DFT results

Within rev-vdW-DF2, the band of the antisymmetric deformation of CH3 bonded to Ge (2 modes per cell) at the reacting site after the step SiH3CH3(g) → SiH3* + CH3* (at the two atoms of one dimer (bare Ge and bare Ge)) on Si(001)-2×1 with adsorbed H on all spectator sites (cell covering 2.4 square nanometres) (remark: the product may have lower forms) is found to have a mean harmonic wavenumber weighted by IR intensity of 1401 cm-1.